We ran anisotropic Eliashberg theory in r²SCAN on MoRh2Zn (P4/mmm) and found that its superconducting transition temperature from anisotropic Eliashberg theory with the r2SCAN functional is 3.4 K.

When LiAl3 (P6_3/mmc) is calculated with anisotropic Eliashberg theory in r²SCAN, the superconducting transition temperature from anisotropic Eliashberg theory with the r2SCAN functional is 1.3 K.

When Ru2BeSi (Fm-3m) is calculated with anisotropic Eliashberg theory in r²SCAN, the superconducting transition temperature from anisotropic Eliashberg theory with the r2SCAN functional is 1.2 K.

We ran anisotropic Eliashberg theory in r²SCAN on Li2PdBi (F-43m) and found that its superconducting transition temperature from anisotropic Eliashberg theory with the r2SCAN functional is 1.0 K.

We ran anisotropic Eliashberg theory in r²SCAN on rock-salt LaO (Fm-3m) and found that its superconducting transition temperature from anisotropic Eliashberg theory with the r2SCAN functional is 12.6 K.

When RbIr2As2 (I4/mmm) is calculated with anisotropic Eliashberg theory in r²SCAN, the superconducting transition temperature from anisotropic Eliashberg theory with the r2SCAN functional is 0.0 K.

When YMgRh4 (P6_3mc) is calculated with anisotropic Eliashberg theory in r²SCAN, the superconducting transition temperature from anisotropic Eliashberg theory with the r2SCAN functional is 0.0 K.

When YScRu2Rh2 (Imm2) is calculated with anisotropic Eliashberg theory in r²SCAN, the superconducting transition temperature from anisotropic Eliashberg theory with the r2SCAN functional is 2.8 K.

When NaAuSn (Pnma) is calculated with anisotropic Eliashberg theory in r²SCAN, the superconducting transition temperature from anisotropic Eliashberg theory with the r2SCAN functional is 0.0 K.

When ThAu2Pb (Fm-3m) is calculated with anisotropic Eliashberg theory in r²SCAN, the superconducting transition temperature from anisotropic Eliashberg theory with the r2SCAN functional is 0.3 K.

When AuTlPb (F-43m) is calculated with anisotropic Eliashberg theory in r²SCAN, the superconducting transition temperature from anisotropic Eliashberg theory with the r2SCAN functional is 2.3 K.

We ran anisotropic Eliashberg theory in r²SCAN on BaAlSi (P-6m2) and found that its superconducting transition temperature from anisotropic Eliashberg theory with the r2SCAN functional is 4.4 K.